DFT results

Compound & System & Functional & Remark & Nuclear quadrupole coupling constant C_Q of ¹⁷O [MHz] \\
\hline
low-density non-crystalline InGaZnO4 (mass density 5.24 g/cm³) & O atom (bonded to 1 In and 2 Zn at 1.85 to 2.12 Å), defect-free, quenched sample 1 & LAK on r²SCAN geometries & such values missed their lab check; a learned potential made the glass & 3.97 \\